Computed values

We ran CCSD(T) at the basis limit on H₃C-SiH₃ bond activation by insertion of B(OH) and found that its activation barrier for insertion is 114.23 kJ mol⁻¹, its energy of reaction is -202.03 kJ mol⁻¹ and its singlet–triplet separation of the inserting reagent is 299.75 kJ mol⁻¹.

We ran CCSD(T) (PySCF, basis: cc-pV(T+d)Z) on H₃Si-GeH₃ bond activation by insertion of GeH₂ and found that its activation barrier for insertion is 18.36 kJ mol⁻¹.